* N2OSbTa in Fmmm: PBEsol mean atomic volume 12.9 Å³/atom